DFT results

According to RPBE on rescaled r²SCAN geometries, a suspended (101̄0)-oriented film, 0.74 nm in thickness, of Si₂V [P6₂22] (11 atomic planes, both surfaces truncated at the Si plane 0.64 Å above the next Si plane, current in the [0001] direction at 300 K) (remark: not checked against measurements) has a ballistic conductance per width of 4.11 G₀/nm, a ballistic conductance per cross-sectional area of 0.424 ×10¹⁵ S/m², a ratio to the bulk's ballistic conductance per area of 1.03 and a ratio to the bulk's conductivity (at the same constant relaxation time) of 0.641.
At the RPBE on rescaled r²SCAN geometries level, a suspended (111)-oriented film, 0.48 nm in thickness, of Nb [Im3̄m] (5-atomic-layer film with current flowing along [12̄1] at 300 K) (remark: not checked against measurements) shows a ballistic conductance per width (Fermi level shifted by -0.2 eV) of 3.97 G₀/nm, a ballistic conductance per width (Fermi level shifted by -0.1 eV) of 3.66 G₀/nm, a ballistic conductance per width (Fermi level shifted by +0.1 eV) of 4.11 G₀/nm and a ballistic conductance per width (Fermi level shifted by +0.2 eV) of 4.74 G₀/nm.
At the r2SCAN level, a suspended (101̄0)-oriented film, 0.7 nm in thickness, of Ru [P6₃/mmc] (6 atomic layers thick, both surfaces Ru-terminated and cut 0.78 Å above the subsurface layer, ordered O overlayer of 8.7 atoms nm⁻² on top, T = 300 K, current in the [12̄10] direction) (remark: not checked against measurements; magnetic here, unlike the bulk, perhaps spuriously; functionals differ widely on its moments) shows a ballistic conductance per width of 12.4 G₀/nm, a ballistic conductance per cross-sectional area of 1.36 ×10¹⁵ S/m², a ratio to the bulk's ballistic conductance per area of 0.934, a ratio to the bulk's conductivity (at the same constant relaxation time) of 0.630, a share of the ballistic conductance in the majority spin channel of 53 % and a ratio to the clean film's ballistic conductance (along the same crystal direction) of 0.839.
At the r2SCAN level, a suspended (111)-oriented film, 0.41 nm in thickness, of AlNi [Pm3̄m] (5 atomic layers, Al-terminated on both sides, T = 300 K, transport along [12̄1]) (remark: not checked against measurements) shows a ballistic conductance per width (Fermi level shifted by -0.2 eV) of 6.16 G₀/nm, a ballistic conductance per width (Fermi level shifted by -0.1 eV) of 5.54 G₀/nm, a ballistic conductance per width (Fermi level shifted by +0.1 eV) of 4.12 G₀/nm and a ballistic conductance per width (Fermi level shifted by +0.2 eV) of 3.27 G₀/nm.
According to RPBE on rescaled r²SCAN geometries, a suspended (111)-oriented film, 1.24 nm in thickness, of Cu [Fm3̄m] (thickness: 6 atomic layers, top-side adsorbate: ordered N at 9 atoms/nm², temperature: 300 K, transport direction: [12̄1]) (remark: not checked against measurements) has a ballistic conductance per width of 13.6 G₀/nm, a ballistic conductance per cross-sectional area of 0.826 ×10¹⁵ S/m², a ratio to the bulk's ballistic conductance per area of 0.770, a ratio to the bulk's conductivity (at the same constant relaxation time) of 0.475 and a ratio to the clean film's ballistic conductance (along the same crystal direction) of 0.774.
At the PBEsol + non-self-consistent spin-orbit coupling on rescaled r²SCAN geometries level, a suspended (111)-oriented film, 0.54 nm in thickness, of RhSi [P2₁3] (asymmetric slab of 8 atomic layers, Rh-terminated top surface cut 0.81 Å above the next Si layer, T = 300 K, transport along [12̄1]) (remark: not checked against measurements) shows a ballistic conductance per width of 2.53 G₀/nm, a ballistic conductance per cross-sectional area of 0.363 ×10¹⁵ S/m², a ratio to the bulk's ballistic conductance per area of 3.65 and a ratio to the bulk's conductivity (at the same constant relaxation time) of 2.39.
According to r2SCAN, a suspended (111)-oriented film, 1.11 nm in thickness, of Ir [Fm3̄m] (thickness: 5 atomic layers, top-side adsorbate: ordered H at 7.8 atoms/nm², temperature: 300 K, transport direction: [12̄1]) (remark: not checked against measurements) has a ballistic conductance per width (Fermi level shifted by -0.2 eV) of 22.1 G₀/nm, a ballistic conductance per width (Fermi level shifted by -0.1 eV) of 21.8 G₀/nm, a ballistic conductance per width (Fermi level shifted by +0.1 eV) of 20.4 G₀/nm and a ballistic conductance per width (Fermi level shifted by +0.2 eV) of 20.8 G₀/nm.
At the r2SCAN level, a suspended (010)-oriented film, 1.24 nm in thickness, of Si₂Ti [Fddd] (a < b < c setting, 18 atomic planes, Si-terminated top and bottom, as-cut spacing of 0.72 Å to the next Ti plane, 300 K, I ∥ [100]) (remark: not checked against measurements) shows a ballistic conductance per width (Fermi level shifted by -0.2 eV) of 10.1 G₀/nm, a ballistic conductance per width (Fermi level shifted by -0.1 eV) of 9.54 G₀/nm, a ballistic conductance per width (Fermi level shifted by +0.1 eV) of 8.56 G₀/nm and a ballistic conductance per width (Fermi level shifted by +0.2 eV) of 7.17 G₀/nm.
At the RPBE on rescaled r²SCAN geometries level, a suspended (110)-oriented film, 2.9 nm in thickness, of Mo [Im3̄m] (thickness: 13 atomic layers, top-side adsorbate: ordered N at 7.1 atoms/nm², temperature: 300 K, transport direction: [11̄1̄]) (remark: not checked against measurements) shows a ballistic conductance per width of 36.7 G₀/nm, a ballistic conductance per cross-sectional area of 0.974 ×10¹⁵ S/m², a ratio to the bulk's ballistic conductance per area of 0.798, a ratio to the bulk's conductivity (at the same constant relaxation time) of 0.626 and a ratio to the clean film's ballistic conductance (along the same crystal direction) of 0.774.
At the PBEsol on rescaled r²SCAN geometries level, a free-standing 0.43 nm thick (0001) film of Os [P63/mmc] (2 atomic layers, 300 K, current along [1-100]) (remark: not checked against measurements) shows a ballistic conductance per width of 9.27 G₀/nm, a ballistic conductance per cross-sectional area of 1.67 ×10¹⁵ S/m², a ratio to the bulk's ballistic conductance per area of 1.47 and a ratio to the bulk's conductivity (at the same constant relaxation time) of 1.07.
According to PBEsol on rescaled r²SCAN geometries, a suspended (100)-oriented film, 0.56 nm in thickness, of PtSi [Pnma] (8-atomic-layer slab, both surfaces Si-terminated, unrelaxed spacing of 0.96 Å to the subsurface Pt layer, T = 300 K, transport along [010]) (remark: not checked against measurements) has a ballistic conductance per width (Fermi level shifted by -0.2 eV) of 5.96 G₀/nm, a ballistic conductance per width (Fermi level shifted by -0.1 eV) of 6.20 G₀/nm, a ballistic conductance per width (Fermi level shifted by +0.1 eV) of 4.77 G₀/nm and a ballistic conductance per width (Fermi level shifted by +0.2 eV) of 4.38 G₀/nm.
According to PBEsol on rescaled r²SCAN geometries, a free-standing 1.85 nm thick (100) film of Ag [Fm-3m] (9 atomic layers, 300 K, current along [011]) (remark: not checked against measurements) has a ballistic conductance per width (Fermi level shifted by -0.2 eV) of 20.7 G₀/nm, a ballistic conductance per width (Fermi level shifted by -0.1 eV) of 20.6 G₀/nm, a ballistic conductance per width (Fermi level shifted by +0.1 eV) of 21.6 G₀/nm and a ballistic conductance per width (Fermi level shifted by +0.2 eV) of 22.3 G₀/nm.
At the RPBE on rescaled r²SCAN geometries level, a suspended (110)-oriented film, 0.67 nm in thickness, of W [Im3̄m] (thickness: 3 atomic layers, top-side adsorbate: ordered H at 7 atoms/nm², temperature: 300 K, transport direction: [001]) (remark: not checked against measurements) shows a ballistic conductance per width of 9.26 G₀/nm, a ballistic conductance per cross-sectional area of 1.06 ×10¹⁵ S/m², a ratio to the bulk's ballistic conductance per area of 1.17, a ratio to the bulk's conductivity (at the same constant relaxation time) of 0.810 and a ratio to the clean film's ballistic conductance (along the same crystal direction) of 0.809.
According to RPBE on rescaled r²SCAN geometries, a suspended (110)-oriented film, 2.27 nm in thickness, of Si₂W [I4/mmm] (10-atomic-layer film with current flowing along [11̄1̄] at 300 K) (remark: not checked against measurements) has a ballistic conductance per width of 8.86 G₀/nm, a ballistic conductance per cross-sectional area of 0.299 ×10¹⁵ S/m², a ratio to the bulk's ballistic conductance per area of 1.88 and a ratio to the bulk's conductivity (at the same constant relaxation time) of 0.941.
According to PBEsol + non-self-consistent spin-orbit coupling on rescaled r²SCAN geometries, a suspended (110)-oriented film, 0.41 nm in thickness, of RuSi [Pm3̄m] (2-atomic-layer film with current flowing along [001] at 300 K) (remark: not checked against measurements) has a ballistic conductance per width of 5.16 G₀/nm, a ballistic conductance per cross-sectional area of 0.972 ×10¹⁵ S/m², a ratio to the bulk's ballistic conductance per area of 2.21 and a ratio to the bulk's conductivity (at the same constant relaxation time) of 0.956.
At the PBEsol on rescaled r²SCAN geometries level, a suspended (100)-oriented film, 1.06 nm in thickness, of NTi [Fm3̄m] (5-atomic-layer film with current flowing along [001] at 300 K) (remark: not checked against measurements) shows a ballistic conductance per width of 16.1 G₀/nm, a ballistic conductance per cross-sectional area of 1.19 ×10¹⁵ S/m², a ratio to the bulk's ballistic conductance per area of 1.05 and a ratio to the bulk's conductivity (at the same constant relaxation time) of 0.947.
At the RPBE on rescaled r²SCAN geometries level, a suspended (100)-oriented film, 0.61 nm in thickness, of Al₃Sc [Pm3̄m] (conduction along [011] at 300 K, ordered array of 6 nitrogen adatoms per nm² on the upper face of 3 atomic layers ending in aluminum on both sides) (remark: not checked against measurements) shows a ballistic conductance per width of 2.75 G₀/nm, a ballistic conductance per cross-sectional area of 0.344 ×10¹⁵ S/m², a ratio to the bulk's ballistic conductance per area of 0.612, a ratio to the bulk's conductivity (at the same constant relaxation time) of 0.360 and a ratio to the clean film's ballistic conductance (along the same crystal direction) of 0.480.
At the r2SCAN level, a free-standing 2.93 nm thick (100) film of PtAl [P213] (24 atomic layers, both faces Al/Pt-terminated and cut 0.92 Å above the next Al/Pt layer, 300 K, current along the less conductive in-plane <100> axis) (remark: not checked against measurements) shows a ballistic conductance per width of 6.40 G₀/nm, a ballistic conductance per cross-sectional area of 0.170 ×10¹⁵ S/m², a ratio to the bulk's ballistic conductance per area of 0.838 and a ratio to the bulk's conductivity (at the same constant relaxation time) of 0.857.
According to r2SCAN, a free-standing 0.69 nm thick (111) film of Al [Fm-3m] (3 atomic layers, with 7.3 O atoms/nm² adsorbed in an ordered layer on the top face, 300 K, current along [10-1]) (remark: not checked against measurements) has a ballistic conductance per width (Fermi level shifted by -0.2 eV) of 5.97 G₀/nm, a ballistic conductance per width (Fermi level shifted by -0.1 eV) of 5.99 G₀/nm, a ballistic conductance per width (Fermi level shifted by +0.1 eV) of 5.24 G₀/nm and a ballistic conductance per width (Fermi level shifted by +0.2 eV) of 4.73 G₀/nm.
According to RPBE on rescaled r²SCAN geometries, a free-standing 0.59 nm thick (101) film of MoSi2 [I4/mmm] (6 atomic layers, both faces Si-terminated and cut 0.99 Å above the next Mo layer, with 7.4 F atoms/nm² adsorbed in an ordered layer on the top face, 300 K, current along [010]) (remark: not checked against measurements) has a ballistic conductance per width of 2.95 G₀/nm, a ballistic conductance per cross-sectional area of 0.383 ×10¹⁵ S/m², a ratio to the bulk's ballistic conductance per area of 3.43, a ratio to the bulk's conductivity (at the same constant relaxation time) of 2.42 and a ratio to the clean film's ballistic conductance (along the same crystal direction) of 0.597.
According to RPBE on rescaled r²SCAN geometries, a free-standing 2.18 nm thick (111) film of NiSi2 [Fm-3m] (21 atomic layers, both faces Si-terminated and cut 0.78 Å above the next Ni layer, 300 K, current along [10-1]) (remark: not checked against measurements) has a ballistic conductance per width of 14.7 G₀/nm, a ballistic conductance per cross-sectional area of 0.516 ×10¹⁵ S/m², a ratio to the bulk's ballistic conductance per area of 0.866 and a ratio to the bulk's conductivity (at the same constant relaxation time) of 0.679.
According to PBEsol on rescaled r²SCAN geometries, a suspended (110)-oriented film, 1.9 nm in thickness, of AlRu [Pm3̄m] (thickness: 9 atomic layers, top-side adsorbate: ordered O at 7.9 atoms/nm², temperature: 300 K, transport direction: [001]) (remark: not checked against measurements; functionals differ widely on its moments) has a ballistic conductance per width (Fermi level shifted by -0.2 eV) of 29.8 G₀/nm, a ballistic conductance per width (Fermi level shifted by -0.1 eV) of 27.9 G₀/nm, a ballistic conductance per width (Fermi level shifted by +0.1 eV) of 27.6 G₀/nm and a ballistic conductance per width (Fermi level shifted by +0.2 eV) of 24.9 G₀/nm.
According to r2SCAN, a suspended (110)-oriented film, 1.21 nm in thickness, of Rh [Fm3̄m] (9-atomic-layer film with current flowing along [11̄0] at 300 K) (remark: not checked against measurements; magnetic here, unlike the bulk, perhaps spuriously; functionals differ widely on its moments) has a ballistic conductance per width (Fermi level shifted by -0.2 eV) of 26.3 G₀/nm, a ballistic conductance per width (Fermi level shifted by -0.1 eV) of 26.4 G₀/nm, a ballistic conductance per width (Fermi level shifted by +0.1 eV) of 26.6 G₀/nm and a ballistic conductance per width (Fermi level shifted by +0.2 eV) of 27.9 G₀/nm.
According to PBEsol + non-self-consistent spin-orbit coupling on rescaled r²SCAN geometries, a free-standing 0.71 nm thick (0001) film of WC [P-6m2] (5 atomic layers, both faces W-terminated, 300 K, current along [11-20]) (remark: not checked against measurements) has a ballistic conductance per width (Fermi level shifted by -0.2 eV) of 5.88 G₀/nm, a ballistic conductance per width (Fermi level shifted by -0.1 eV) of 6.04 G₀/nm, a ballistic conductance per width (Fermi level shifted by +0.1 eV) of 5.89 G₀/nm and a ballistic conductance per width (Fermi level shifted by +0.2 eV) of 5.43 G₀/nm.
According to PBEsol + non-self-consistent spin-orbit coupling on rescaled r²SCAN geometries, a suspended (0001)-oriented film, 0.72 nm in thickness, of NTa [P6̄m2] (conduction along [112̄0] at 300 K, ordered array of 6.7 oxygen adatoms per nm² on the upper face of 5 atomic layers ending in tantalum on both sides) (remark: not checked against measurements; a slightly lower magnetic state may exist) has a ballistic conductance per width (Fermi level shifted by -0.2 eV) of 8.05 G₀/nm, a ballistic conductance per width (Fermi level shifted by -0.1 eV) of 7.79 G₀/nm, a ballistic conductance per width (Fermi level shifted by +0.1 eV) of 6.46 G₀/nm and a ballistic conductance per width (Fermi level shifted by +0.2 eV) of 5.28 G₀/nm.
According to PBEsol on rescaled r²SCAN geometries, a suspended (0001)-oriented film, 3.02 nm in thickness, of MoP [P6̄m2] (19 atomic layers, Mo-terminated on both sides, T = 300 K, transport along [11̄00]) (remark: not checked against measurements) has a ballistic conductance per width (Fermi level shifted by -0.2 eV) of 23.5 G₀/nm, a ballistic conductance per width (Fermi level shifted by -0.1 eV) of 24.6 G₀/nm, a ballistic conductance per width (Fermi level shifted by +0.1 eV) of 21.9 G₀/nm and a ballistic conductance per width (Fermi level shifted by +0.2 eV) of 21.0 G₀/nm.
At the RPBE on rescaled r²SCAN geometries level, a free-standing 1.41 nm thick (110) film of CuAl2 [I4/mcm] (13 atomic layers, both faces Al-terminated and cut 1.35 Å above the next Al layer, 300 K, current along [001]) (remark: not checked against measurements) shows a ballistic conductance per width of 13.6 G₀/nm, a ballistic conductance per cross-sectional area of 0.733 ×10¹⁵ S/m², a ratio to the bulk's ballistic conductance per area of 0.649 and a ratio to the bulk's conductivity (at the same constant relaxation time) of 0.487.
According to PBEsol on rescaled r²SCAN geometries, a free-standing 1.77 nm thick (001) film of NbAs [I41md] (12 atomic layers, unlike faces with the top one Nb-terminated, with 8.3 H atoms/nm² adsorbed in an ordered layer on the top face, 300 K, current along the less conductive in-plane <100> axis) (remark: not checked against measurements; functionals differ widely on its moments) has a ballistic conductance per width of 6.69 G₀/nm, a ballistic conductance per cross-sectional area of 0.296 ×10¹⁵ S/m², a ratio to the bulk's ballistic conductance per area of 5.44, a ratio to the bulk's conductivity (at the same constant relaxation time) of 3.58 and a ratio to the clean film's ballistic conductance (along the same crystal direction) of 0.900.
At the PBEsol on rescaled r²SCAN geometries level, a free-standing 1.84 nm thick (111) film of CoSi2 [Fm-3m] (18 atomic layers, both faces Si-terminated and cut 0.77 Å above the next Co layer, 300 K, current along [10-1]) (remark: not checked against measurements) shows a ballistic conductance per width (Fermi level shifted by -0.2 eV) of 19.3 G₀/nm, a ballistic conductance per width (Fermi level shifted by -0.1 eV) of 19.8 G₀/nm, a ballistic conductance per width (Fermi level shifted by +0.1 eV) of 18.1 G₀/nm and a ballistic conductance per width (Fermi level shifted by +0.2 eV) of 15.1 G₀/nm.
According to RPBE on rescaled r²SCAN geometries, a suspended (100)-oriented film, 0.66 nm in thickness, of Ta [Im3̄m] (4-atomic-layer film with current flowing along [001] at 300 K) (remark: not checked against measurements) has a ballistic conductance per width (Fermi level shifted by -0.2 eV) of 8.52 G₀/nm, a ballistic conductance per width (Fermi level shifted by -0.1 eV) of 7.76 G₀/nm, a ballistic conductance per width (Fermi level shifted by +0.1 eV) of 7.61 G₀/nm and a ballistic conductance per width (Fermi level shifted by +0.2 eV) of 9.84 G₀/nm.
According to RPBE on rescaled r²SCAN geometries, a suspended (0001)-oriented film, 0.44 nm in thickness, of NbSi₂ [P6₂22] (2-atomic-layer film with current flowing along [112̄0] at 300 K) (remark: not checked against measurements) has a ballistic conductance per width (Fermi level shifted by -0.2 eV) of 3.60 G₀/nm, a ballistic conductance per width (Fermi level shifted by -0.1 eV) of 3.62 G₀/nm, a ballistic conductance per width (Fermi level shifted by +0.1 eV) of 3.64 G₀/nm and a ballistic conductance per width (Fermi level shifted by +0.2 eV) of 3.28 G₀/nm.
At the PBEsol level, a suspended (111)-oriented film, 3.02 nm in thickness, of AlCo [Pm3̄m] (37 atomic layers, Al-terminated on both sides, T = 300 K, transport along [12̄1]) (remark: not checked against measurements) shows a ballistic conductance per width (Fermi level shifted by -0.2 eV) of 15.8 G₀/nm, a ballistic conductance per width (Fermi level shifted by -0.1 eV) of 16.3 G₀/nm, a ballistic conductance per width (Fermi level shifted by +0.1 eV) of 16.4 G₀/nm and a ballistic conductance per width (Fermi level shifted by +0.2 eV) of 19.9 G₀/nm.